Calculated properties

DFT-PBE run on 3C-SiC in F-43m finished: hole eff. mass (directional harmonic avg.) = 0.487 m_e; vs lab value: hole mass 0.45 m_e (3C)
PBE+D3(BJ) run on wurtzite AlN in P63mc finished: hole eff. mass (directional harmonic avg.) = 0.665 m_e
DFT (LDA) run on AlIn2N3 in Imm2 (remark: doubtful) finished: hole eff. mass (directional harmonic avg.) = 0.291 m_e
DFT (LDA) run on BN in F-43m, +1% biaxial strain in the (001) plane finished: hole eff. mass (directional harmonic avg.) = 0.520 m_e
DFT (LDA) run on ZnMgSe2 in R3m finished: hole eff. mass (directional harmonic avg.) = 0.300 m_e
DFT-PBEsol run on B4PAsSb2 in I-42m finished: hole eff. mass (directional harmonic avg.) = 0.236 m_e, Hill shear modulus = 106.6 GPa, Hill-averaged Young's modulus = 249.5 GPa, C11 = 234.1 GPa, C12 = 70.70 GPa
DFT-PBEsol run on zincblende CdSe, ε_[001] = -0.8%, uniaxial finished: hole eff. mass (directional harmonic avg.) = 0.120 m_e, Hill shear modulus = 15.31 GPa, Hill-averaged Young's modulus = 41.86 GPa, total energy per atom referenced to zero strain = 0.148 meV per atom, tension-positive uniaxial stress = -0.165 GPa; vs lab value: CdSe (F-43m): Young's modulus 53 GPa (film, on GaSb (211)B substrate, nanoindentation); unstrained CdSe (P63mc): hole mass 0.6 m_e (density-of-states), shear modulus 15.3 GPa
TASK run on TlCl in Fm-3m finished: hole eff. mass (directional harmonic avg.) = 0.542 m_e; vs lab value: TlCl (CsCl structure, Pm-3m): hole mass 0.98 m_e (along perpendicular, polaron mass, X point)